crystal  case  theory  remark  result
P at the Σ5 (210)[001] symmetric tilt boundary in body-centred cubic W  taking the place of tungsten atoms, 1.11 solute atoms per square nanometre  r²SCAN + Landauer transport  this method missed its lab check on pure metals' clean boundaries; the functionals differ widely on the added resistance; may not be converged  specific resistance added to the clean boundary's 0.030 fΩ m²; specific resistance 1.45 fΩ m²; mean electron reflection probability 55.3 %; Landauer conductance per area 0.3814 ×10¹⁵ S/m²
Ru at the Σ5 (001) twist grain boundary in fcc Rh  substituting for Rh, 1.38 solute atoms per nm²  LAK + Landauer transport  the same calculation in r2SCAN missed its lab check on pure metals' clean boundaries; may not be converged  specific resistance added to the clean boundary's 0.014 fΩ m²; specific resistance 0.389 fΩ m²; mean electron reflection probability 48.3 %; Landauer conductance per area 1.241 ×10¹⁵ S/m²
Co at the Σ3 (112)[1-10] symmetric tilt grain boundary in fcc Cu  substituting for Cu, 1.6 solute atoms per nm²  r²SCAN + Landauer transport  this method missed its lab check on pure metals' clean boundaries; the solute hardly binds there; the solute's site lies off the boundary plane; the functionals differ widely on the added resistance; what a magnetic solute adds depends strongly on the functional; may not be converged  specific resistance added to the clean boundary's 0.029 fΩ m²; specific resistance 0.134 fΩ m²; mean electron reflection probability 13.1 %; Landauer conductance per area 0.9785 ×10¹⁵ S/m²
interstitial O at the asymmetric 35.4° grain boundary (1 -4 1)/(-11 -4 5) (Σ27) in fcc Ir  site ranked 3 of 123 from the most stable by a learned potential, 1.06 solute atoms per nm²  r²SCAN + Landauer transport  this method missed its lab check on pure metals' clean boundaries; the solute changed the boundary's structure  specific resistance added to the clean boundary's 0.001 fΩ m²; specific resistance 0.623 fΩ m²; mean electron reflection probability (incident from the (1 -4 1) grain) 56.3 %; mean electron reflection probability (incident from the (-11 -4 5) grain) 55.5 %; Landauer conductance per area 0.8974 ×10¹⁵ S/m²
Zn_Ru substitution at the Σ3 (111)[1-10] STGB in CsCl-type RuAl  boundary loaded with 6.49 solute atoms per nm²  PBEsol + Landauer transport  the same calculation in r2SCAN missed its lab check on pure metals' clean boundaries; may not be converged  specific resistance added to the clean boundary's 0.52 fΩ m²; specific resistance 2.02 fΩ m²; mean electron reflection probability 73.7 %; Landauer conductance per area 0.3646 ×10¹⁵ S/m²
cobalt occupying nickel sites at a Σ7 (321)/[-111] symmetrical tilt boundary in NiAl with the CsCl structure  boundary loaded with 3.26 solute atoms per nm²  PBEsol + Landauer transport  the same calculation in r2SCAN missed its lab check on pure metals' clean boundaries; what a magnetic solute adds depends strongly on the functional; the functionals differ on the solute's moment; may not be converged; its magnetic state is unsure  specific resistance added to the clean boundary's 0.205 fΩ m²; specific resistance 0.914 fΩ m²; mean electron reflection probability 49.0 %; Landauer conductance per area 0.5357 ×10¹⁵ S/m²